{"formula": "Au_1 on clean TiN(100)", "xc": "transition-state theory on r2SCAN+rVV10", "remark": "this method missed its lab check on barriers; the program warned about an electronic state; only a scale, as the barrier is under 3 kT", "single-path hopping rate in the most favourable direction at 25 °C [s⁻¹]": 7.9e+10, "single-path hopping rate in the most favourable direction at 100 °C [s⁻¹]": 1.1e+11, "single-path hopping rate in the most favourable direction at 250 °C [s⁻¹]": 1.7e+11, "single-path hopping rate in the most favourable direction at 400 °C [s⁻¹]": 2.1e+11}
{"formula": "bare α-Al2O3(0001)", "case": "C atom (bonded to 2 H, N and C; one of 4 alike) of intact adsorbed Zr(NEtMe)4, coverage 0.73 per nm²", "xc": "r2SCAN ΔSCF on r2SCAN+rVV10 geometries", "remark": "its lab check passed, but had no case like this", "C 1s XPS peak position on a binding-energy scale zeroed at the adsorbate-free surface's vacuum level and calibrated with one measured line [eV]": 290.57}
{"formula": "Ga-Zn-O in the amorphous phase (Ga:Zn at. ratio 1:2)", "case": "O atom (bonded to 3 Ga and 1 Zn; 3.80 Å from the defect) at interstitial H (charge +1; as a hydroxyl; nearest metals Ga at 2.4 Å, Zn at 2.5 Å, Zn at 2.5 Å, Zn at 2.6 Å and Zn at 2.8 Å)", "xc": "LAK on r2SCAN geometries", "remark": "such values missed their lab check; a learned potential made the glass; includes a lasting rearrangement of the glass", "¹⁷O C_Q [MHz]": 1.94}
{"formula": "the gas-phase dissociative electron attachment e⁻ + MoSCl2 → MoCl2 + S⁻", "xc": "B2GP-PLYP-D3(BJ)//ωB97X-D3(BJ)", "remark": "not checked against measurements; spin-contaminated", "E_th (thermochemical, 0 K) [eV]": 2.76}
{"formula": "a-In–Ga–Zn–O with cation ratio In:Ga:Zn = 5:1:3", "case": "Zn atom (bonded to 5 O; 3.55 Å from the defect) at an O vacancy holding one H (charge -1; as H on metal; the missing O was bonded to 3 In and 1 Zn; nearest metals In at 1.9 Å, Zn at 2.3 Å, In at 2.3 Å, In at 2.5 Å and In at 3.7 Å)", "xc": "LAK on r2SCAN geometries", "remark": "such values missed their lab check; a learned potential made the glass; it may ionize in a larger cell; metals trap two of the electrons, and in HSE06 such forms are almost never as stable as charge +1", "⁶⁷Zn quadrupolar coupling constant C_Q [MHz]": 12.1}
{"formula": "gas-phase reaction Rh(hfac)(C2H4)2 → Rh(C2H4)2 + hfac", "case": "hfac: hexafluoroacetylacetonato", "xc": "a collision-limit estimate on r2SCAN-D4//PBE0-D3(BJ)", "remark": "not checked against measurements", "common logarithm of an upper bound on the high-pressure-limit rate constant in s⁻¹ at 200 °C": -23.7, "common logarithm of an upper bound on the high-pressure-limit rate constant in s⁻¹ at 300 °C": -15.8, "common logarithm of an upper bound on the high-pressure-limit rate constant in s⁻¹ at 400 °C": -10.2}
{"formula": "AlRu", "sg": "Pm-3m", "case": "free-standing 1.12 nm thick (111) film, 13 atomic layers thick, Al-terminated top and bottom, top side covered with 6.5 ordered H adatoms per nm², current in the [10-1] direction at 300 K", "xc": "RPBE on rescaled r2SCAN geometries", "remark": "not checked against measurements", "ballistic conductance per unit width [G₀/nm]": 11.3, "area-normalized ballistic conductance [×10¹⁵ S/m²]": 0.770, "ballistic conductance per area normalized to the bulk value": 0.580, "ratio of electrical conductivity to that of the bulk for a common constant relaxation time": 0.327, "fraction of the adsorbate-free film's ballistic conductance along the same lattice direction": 1.06}
{"formula": "Σ79 (11 1 6)[11-2] symmetric tilt grain boundary in bcc Ta", "xc": "PBEsol + Landauer transport", "remark": "the same calculation in r2SCAN missed its lab check", "AR [fΩ m²]": 0.767, "average probability of electron reflection [%]": 57.8, "Landauer conductance per unit cross-sectional area [×10¹⁵ S/m²]": 0.7533}
{"formula": "bare CoSi2(111), ending in a Si-Co-Si trilayer", "case": "C atom (in CH3Zn; bonded to 3 H and Zn) of reacted ZnMe2 (split into CH3Zn (on Co) and CH3 (on Si)), coverage 0.91 per nm²", "xc": "PBEsol ΔSCF on r2SCAN+rVV10 geometries", "remark": "not checked against measurements; other products may be lower", "core-level C 1s binding-energy shift (relative to C bonded to 3 H and Zn in gaseous ZnMe2, after adding the adsorbate-free surface's work function) [eV]": -1.38}
{"formula": "a free-standing (101) film of 6 cation layers cut from rutile (P42/mnm) TiO2", "case": "2×1 cell, with 2 NH3 taken up on each face per 50 Å² cell", "xc": "r2SCAN on r2SCAN+rVV10 geometries", "remark": "not checked against measurements", "surface energy per unit area (mean of both faces, relative to the crystal and free NH3 at 0 K) [J/m^2]": 0.4, "binding energy per adsorbed NH3 relative to the pristine film (negative for favorable binding) [eV]": -1.281}
{"formula": "GaInO4Zn", "sg": "R3m", "case": "Ge incorporated on the In sublattice", "xc": "HSE06 + a hydrogenic model with r2SCAN's band mass", "remark": "the host's gap may be too narrow; this method missed its lab check", "charge-state transition level (+1/0) referenced to the VBM [eV]": 3.01, "charge-state transition level (+1/0) under the CBM [eV]": 0.03}
{"formula": "gas-phase reaction Co(MeCp)(C4H6) → Co(MeCp) + butadiene", "case": "C4H6: butadiene", "xc": "r2SCAN-D4//PBE0-D3(BJ)", "remark": "not checked against measurements", "BDE_298 [kJ/mol]": 316.1}
{"formula": "removal of one hydrogen atom from an isolated SnH3(CF3) molecule to leave SnH2(CF3)", "xc": "PBE0-D3(BJ)//ωB97X-D3(BJ)", "remark": "not checked against measurements", "bond dissociation energy D_0 [eV]": 3.11}
{"formula": "gaseous ZrCl4(PH3)", "case": "name: tetrachloro(phosphine)zirconium", "xc": "ωB97X-D3(BJ)", "center-to-ligand d_min(Zr–Cl) [Å]": 2.336, "center-to-ligand d_max(Zr–Cl) [Å]": 2.346, "Zr–P interatomic distance [Å]": 2.802, "minimum bond angle θ(Cl–Zr–Cl) [degrees]": 100, "largest Cl–Zr–Cl bond angle [degrees]": 117, "smallest chlorine–zirconium–phosphorus angle [degrees]": 79}
{"formula": "monoclinic HfO2", "case": "Nb–vacancy complex (Nb_{Hf}–v_{O}), 4-coordinate O site, mean O–Hf bond length 2.20 Å, spin-only moments 0 μB (charge +1) and 1 μB (charge 0)", "xc": "HSE06 hybrid DFT", "remark": "such energies were too low in their lab check", "vertical transition energy for radiative electron capture, initial charge state +1 [eV]": 1.01, "Franck-Condon photoionization energy for electron release from charge 0 [eV]": 2.67}
{"formula": "Ge4Na3Pt4", "sg": "I-43m", "case": "r2SCAN-relaxed structure", "xc": "HSE06 hybrid DFT", "areal ballistic conductance for transport normal to the (001) plane [×10¹⁵ S/m²]": 0.296, "areal ballistic conductance for transport normal to the (110) plane [×10¹⁵ S/m²]": 0.292, "areal ballistic conductance for transport normal to the (111) plane [×10¹⁵ S/m²]": 0.303}
{"formula": "cluster of 4 W atoms on Mo(110)", "case": "no reaction with the surface", "xc": "DFT (PBEsol)", "remark": "the same calculation in r2SCAN+rVV10 missed its lab check", "energy of the heaped or upright form less the flat-lying form [eV]": 2.30}
{"formula": "the gas-phase reaction Al(CH3CH(CH2)CH3)2(CH2CHCH2) → Al(CH3CH(CH2)CH3)(CH2CHCH2)(CH3CHCH2) + CH3", "xc": "a collision-limit estimate on ωB97M-V//PBE0-D3(BJ) with Lindemann falloff", "remark": "not checked against measurements", "upper bound on the rate constant as log10(k/s⁻¹), 300 °C, 100 Pa N2": -10.1}
{"formula": "N vacancy in the near-interface region of Si3N4 on polar-face GaN", "case": "5.3 Å from the N-face GaN (000-1) interface (interface 2) into the amorphous Si3N4, bonded to 3 Si, E_F at the GaN VBM, N2-molecule reservoir", "xc": "r2SCAN meta-GGA", "remark": "one site in one model; includes a wider rearrangement of the stack; not converged with the cell's size; not checked against measurements", "E^f (q = +3) [eV]": -0.60}
{"formula": "P-4m2 Si3Ge doped with 1.5×10²¹ cm⁻³ In (4.17% of the Si sites)", "case": "ordered alloy, periodic array of neutral dopants, site beside 2 Si and 2 Ge, at the undoped r2SCAN lattice, site symmetry mm2, no spin-orbit coupling", "xc": "LAK on r2SCAN geometries", "remark": "not checked against measurements; another form is close in energy, and other methods may prefer it", "root-mean-square matrix element for hole scattering by dopants, multiplied by the cell volume, at wavevector transfer 0.81 Å⁻¹ and 0.34 eV from the band edge [eV Å³]": 180}
{"formula": "antiferrodistortive O3SrTi", "case": "Cu incorporated on the Ti sublattice, charge -1, spin 1, about C1 symmetry, nucleus: O with 2 Ti at 1.95 to 2.00 Å and 2 Sr at 2.68 to 2.69 Å, 5.84 Å from the atom with the most spin, mean of 2 alike", "xc": "HSE06 hybrid DFT", "remark": "some of the distortion may be the host's own", "local p-channel spin population (PAW-sphere projection) [electrons]": 0.009}
{"formula": "individual Mo atom on the (110) surface of Ag", "xc": "transition-state theory on r2SCAN+rVV10", "remark": "this method missed its lab check on barriers; the adatom is metastable, as it's lower once it enters or rearranges the surface; the prefactor is assumed, and may be tenfold off", "exchange frequency per pathway with a surface atom at 25 °C [s⁻¹]": 1.1e+09, "exchange frequency per pathway with a surface atom at 100 °C [s⁻¹]": 5.6e+09, "exchange frequency per pathway with a surface atom at 250 °C [s⁻¹]": 3.5e+10, "exchange frequency per pathway with a surface atom at 400 °C [s⁻¹]": 9.6e+10}
{"formula": "anatase TiO2 with 1 Sr for Ti and 1 O vacancy in 8 formula units", "case": "lowest arrangement found, stress-free, space group P1, the ideal anatase cell's axes a ≤ b, single domain at 0 K and fixed strain", "xc": "DFT-LDA", "remark": "the same calculation in r2SCAN+rVV10 missed its lab check; the anatase cell is probably only metastable; the anatase cell is partly reconstructed", "lowest principal static k-value": 16.8, "intermediate principal static dielectric constant": 21.5, "maximum principal static relative permittivity": 30.5}
{"formula": "pristine Pt(111)", "case": "MoCl5 adsorbed on a full inhibitor layer of (dimethylamino)trimethylsilane (bound by SiMe3(NMe2) → SiC5H14N* + ½ H2; 1.8 per nm²), 1.67 nm² supercell", "xc": "r2SCAN+rVV10", "remark": "not checked against measurements; the inhibitors move aside, over an unknown barrier", "molecular ΔE_ads (negative for binding) [eV]": -2.14}